Computed values

Ag1 Br6 Cs2 Er1 in Fm-3m, No. 225 was studied in HSE06, on r2SCAN's cells (remark: 4f levels left out), where its HSE06 bandgap deformation potential dE_g/dlnV equals -1.95 eV and its HSE06 bandgap pressure coefficient dE_g/dP equals 77.2 meV per GPa.